Calculated properties

formula & space group & system & functional & remark & result \\
\hline
MgSnN$_2$ & Pna2$_1$ & O atom occupying a N lattice site (ON), site 4a at 0.08 0.62 0.38 & r²SCAN with HSE06 band edges & - & transition level above valence band (+1/0) 2.24 eV; transition level below conduction band (+1/0) 0.03 eV \\
Pb$_2$ZrTiO$_6$ & P4mm & Al atom occupying a Ti lattice site (AlTi) & r²SCAN with HSE06 band edges & further charges may be stable & unpaired electrons (charge +1) 0.00; unpaired electrons (charge 0) 1; unpaired electrons (charge -1) 0.00 \\
Fe6GaSi & P4/mmm & (101) surface, ending in half a plane of Fe over GaSi, 2 Fe and 2 Fe & r2SCAN & - & work function 4.25 eV \\
Sr3MoO6 & R-3 & (11-20) surface, ending in O (out of SrO2) over 2 Sr, from the bulk band edges & r2SCAN & - & ionization potential 4.41 eV \\